Calculated properties

* Pd + Pt system (two neutral atoms in free space), lowest electronic state found, the interaction energy over the bare nuclei's repulsion: scalar-relativistic r2SCAN (remark: not checked against measurements) screening function χ at an internuclear separation of 0.4 Å 0.0621, screening function χ at an internuclear separation of 0.45 Å 0.0484, screening function χ at an internuclear separation of 0.5 Å 0.0384, screening function χ at an internuclear separation of 0.6 Å 0.0252, screening function χ at an internuclear separation of 0.7 Å 0.0169, screening function χ at an internuclear separation of 0.8 Å 0.0112
* H-saturated Si(001)-(2×1) surface, reaction GaCH3(g) + H* → GaH(CH3)* (insertion in a surface bond) at a surface Si atom, 2.36 nm² cell: transition-state theory on rev-vdW-DF2//r2SCAN+rVV10 (remark: not checked against measurements) decadic logarithm of the unimolecular rate constant (s⁻¹) for reaction of the adsorbed complex at 800 °C 8.0, decadic logarithm of the unimolecular rate constant (s⁻¹) for reaction of the adsorbed complex at 1000 °C 8.6
* cubic scandium oxide [Ia$\bar{3}$], substitutional H impurity at the O site: r2SCAN number of unpaired electrons per defect of charge +1 0.0, number of unpaired electrons per defect of charge 0 1, number of unpaired electrons per defect of charge -1 0.0, H local moment for q = 0 (PAW sphere) -0.01 μB
* the reaction HI* → H* + I* on Al/Ni-terminated NiAl(110): RPBE//rev-vdW-DF2 (remark: no saddle, as the path falls straight to the products) activation energy along the proposed path, from the adsorbed reactant 0.03 eV, maximum energy along the proposed reaction path, relative to the gas-phase reactant 0.07 eV
* B$_2$H$_6$ adsorbed on amorphous Al$_2$O$_3$ with 7.2 F per nm², coverage 0.90 per nm², intact: HSE06-D3//r2SCAN+rVV10 (remark: not checked against measurements; one small patch, and a learned potential made the glass; the surface is metastable, as it has a lower form) adsorption energy (negative if bound) -0.58 eV
* m-hafnium oxide, Sn–O complex (Sn$_\text{Hf}$–O$_\text{i}$), charge +2, C1 symmetry, local vibrational mode: the only one: r2SCAN (remark: may lie within the host's longitudinal optical band) kinetic energy distribution (KED) fraction for the O atom in the defect 0.48, fraction of the mode's kinetic energy on one O atom 1.45 Å from the defect O atom 0.34, fraction of the mode's kinetic energy on one O atom 1.51 Å from the defect O atom 0.14
* *AlH(CH$_3$)$_2$Cl + *TaCl$_4$ → *Ta(CH$_3$)Cl$_4$ + *AlH(CH$_3$)Cl on Al-terminated Al$_3$Ta(110): harmonic transition-state theory on RPBE//rev-vdW-DF2 (remark: the program warned about an electronic state; the saddle is only one stage's, and another may be higher; the barrier may be too low, as DFT didn't follow the whole path; DFT didn't follow the whole path) log₁₀(k$_1$/s⁻¹), forward step, per site with θ = 1 for each adsorbed reactant, T = 200 °C -15.2, log₁₀(k$_1$/s⁻¹), forward step, per site with θ = 1 for each adsorbed reactant, T = 300 °C -10.6, log₁₀(k$_1$/s⁻¹), forward step, per site with θ = 1 for each adsorbed reactant, T = 400 °C -7.4
* vitreous HfSiO$_4$, one Ne atom, at one cell's lowest site, centred 3.04 Å from the nearest atom of the undisturbed glass, closest contact Ne to O 3.05 Å, at rest: r2SCAN+rVV10 (remark: a learned potential made the glass) Ne Bader charge -0.02 e, maximum atomic displacement of the glass 0.02 angstrom, deformation energy of the glass 0.00 eV
* YPd$_2$Si$_2$ [I4/mmm], averaged over orientations, single crystal with fully diffuse surfaces: PBEsol + a Boltzmann size-effect model (remark: not checked against measurements; its bulk resistivity comes from a calculation that missed its lab check) square-wire resistivity at 295 K and 5 nm linewidth 42.3 μΩ-cm, square-wire resistivity at 295 K and 10 nm linewidth 29.7 μΩ-cm, square-wire resistivity at 295 K and 20 nm linewidth 23.3 μΩ-cm, square-wire resistivity at 295 K and 50 nm linewidth 19.6 μΩ-cm
* platinum [Fm$\bar{3}$m], freestanding 2.94 nm (100) film, 15 atomic layers, 300 K, current along [011]: PBEsol + non-self-consistent spin-orbit coupling (remark: not checked against measurements) ballistic conductance per unit width 52.3 G₀/nm, G$_{ballistic}$/A 1.38 ×10¹⁵ S/m², ballistic conductance per area normalized to the bulk value 0.782, conductivity relative to bulk at the same constant relaxation time 0.604
* amorphous SiOCN with 11% H (modelled as Si40O40N18C10H14), reaction Si-O + HF → Si-F + H-O of one molecule with one Si-O bond, at one 1.66 Å bond picked as typical, with the attacked Si bonded to 2 O, 1 N and 1 C, and the leaving O to 2 Si at an angle of 120° to the bond, before the molecule comes: r2SCAN+rVV10 (remark: the glass is a bond-switching model) Bader charge on the attacked Si atom 3.07 e, Bader effective charge of the departing O atom -1.63 e
* gas-phase reaction MoH2Cp2 → MoCp2 + H2: rev-vdW-DF2//ωB97M-V (remark: the same calculation in ωB97M-V missed its lab check on main-group barriers; a bond opens before this saddle, over an unknown barrier; the products need a change of spin) ΔH‡ at 298 K for one step 162.0 kJ/mol
* the gas-phase oxidative addition Ir(acac)(CO)2 + SiH2Cl2 → IrH(SiHCl2)(acac)(CO)2, acac: acetylacetonate: PBE0-D3(BJ)//ωB97X-D3(BJ) (remark: the same calculation in ωB97M-V missed its lab check on transition metals' reaction enthalpies) H(products) − H(reactants) at 298 K -52.4 kJ/mol
* InF3(01-12), reaction In(OCH3)2* + F* → In vacancy + InF(OCH3)2(g) at a top In atom (originally bonded to 6 F), 1.17 nm² cell: ωB97M-V//r2SCAN+rVV10 (remark: not checked against measurements) etch product desorption energy 5.23 eV
* gaseous Sb2, name: diantimony: ωB97X-D3(BJ) q$_{Hirshfeld}$ per Sb atom 0.00 e
* the aqueous cleavage of the Ge-Si bond of Ge(OSiH3)2(SiH3)-SiH3 (a cluster model of SiGe under its native oxide) by OH⁻, 3 further explicit waters, etchant at 1 mol/L, an alternative to the lowest path found, associative path: ωB97M-V/C-PCM//B3LYP-D4 (remark: this method missed its lab check; ωB97M-V's barriers for Ge and SiGe are far above those from measured etch rates) Gibbs free energy of activation ΔG‡ at 25 °C for the greatest climb from the reactants or any previously reached minimum 76.5 kJ/mol
* Ru(C$_2$H$_5$)(ads) → Ru(ads) + C$_2$H$_5$(ads) on Ru(10$\bar{1}$1): r2SCAN+rVV10//rev-vdW-DF2 (remark: this method puts whole depositions too far uphill) energy change of the surface reaction, each species adsorbed on its own 0.03 eV
* (B, Y) co-doped layered hexagonal AlN with 12.5% B and 12.5% Y on the cation sites, layers held flat, stress-free, one quasi-random Al36B6Y6N48 cell: HSE06 on r2SCAN+rVV10 geometries (remark: not checked against measurements) valence band offset relative to the wurtzite phase (anion-aligned) 0.43 eV, conduction band edge position relative to the wurtzite conduction band edge, aligned at the anions 0.09 eV
* gaseous BCl2, name: boron dichloride: PBE0-D3(BJ)//ωB97X-D3(BJ) IP_ad 7.44 eV
* polar orthorhombic (Pca21) Hf0.5Zr0.5O2 with Ga on 6.25% of the cation sites and compensating vacancies on 1.56% of the O sites, clamped to the polar phase's (001) plane at -2% biaxial strain, in its own lowest orientation, one quasi-random Hf15Zr15Ga2O63 cell: r2SCAN (remark: not checked against measurements) energy above the polar Pca2_1 film -18.4 meV per formula unit
* non-crystalline Ga-Zn oxide of metal composition Ga:Zn = 2:1, O atom (bonded to 3 Ga and 1 Zn; to 2 Ga and 1 Zn without the defect; 2.65 Å from the defect) at an O vacancy holding one H (charge +1; as H on metal; the missing O was bonded to 2 Ga and 1 Zn; nearest metals Ga at 1.8 Å, Zn at 2.0 Å, Ga at 2.5 Å, Zn at 3.1 Å and Ga at 3.3 Å): HSE06 on r2SCAN geometries (remark: such values missed their lab check; a learned potential made the glass) oxygen-17 quadrupolar coupling C_Q 3.18 MHz
* FeSi-type cobalt monosilicide: RPBE + Boltzmann transport (remark: the same calculation in r2SCAN missed its lab check) resistivity due to electron-phonon scattering at 295 K 70.5 μΩ-cm, resistivity due to electron-phonon scattering at 373 K 77.5 μΩ-cm, resistivity due to electron-phonon scattering at 673 K 102 μΩ-cm
* adsorbate-free Rh(111), surface Rh atom (bonded to 9 Rh, and to W of the adsorbate; 0.1 Å above the adsorbate-free surface's top heavy atom) beside intact adsorbed WF6, coverage 1.01 per nm²: r2SCAN ΔSCF on r2SCAN+rVV10 geometries (remark: its lab check passed, but had no case like this) Rh 3d5/2 BE (vs. E$_F$, one-point calibration to experiment) 307.31 eV, Rh 3d5/2 CLS relative to the substrate component 0.09 eV, initial-state part of BE(Rh 3d5/2) − BE(substrate Rh 3d5/2) -0.42 eV, final-state contribution to the Rh 3d5/2 core-level shift relative to the substrate peak 0.51 eV
* InGaZnO$_4$ (amorphous, low density, 5.53 g/cm³), Zn atom (bonded to 4 O at 1.91 to 1.97 Å), defect-free, quenched sample 1: HSE06 on r2SCAN geometries (remark: such values missed their lab check; a learned potential made the glass) ⁶⁷Zn quadrupolar coupling constant C_Q 43.2 MHz